Rb3GdV2O8 [P-3m1]
functional: r2SCAN
electron effective mass mn* (density of states): 1.5 m_0
effective density of states in the conduction band at 300 K: 4.7e+19 per cm³
energy separation to the next conduction band of the same spin: 0.00 eV
separation between the spin-up and spin-down conduction band minima: 0.12 eV
hole effective mass: 5.4 m_0
density-of-states mass md* for holes: 13 m_0